Calculated properties

When the (100) surface plane of hafnium zirconium nitride Hf5ZrN6 in C2/m (14.5 Å thick) is calculated with PBE, the work function is 3.56 eV.
When Ti3Fe5 in Im-3m is calculated with PBEsol, the density of states within about 0.4 eV of the Fermi level is 0.679 states/eV per atom, the spin polarisation near the Fermi level is 20.32 %, the largest spin moment on one atom is 2.477 μB, the shear modulus (Hill average) is 99.41 GPa, the Young's modulus (Hill average) is 257.5 GPa and the elastic constant C11 is 353.4 GPa.
We ran PBE on neutral Ag_Sn in silver indium tin antimonide Ag4In2SnSb in Pmm2 (supercell size: 32 atoms) and found that its mean outward shift of the defect site's first shell of neighbours is -0.189 Å and its largest shift of a host atom is 0.905 Å.
When Si substituting for Al (site 1 of 2) in Al2BP3 in P3m1 (1 in 8) is calculated with r²SCAN, the lattice constant a is 3.641 Å, the lattice constant c is 9.032 Å, the mean distance from the doped site to its 4 nearest neighbours is 2.235 Å and the change in volume per atom is -1.645 %.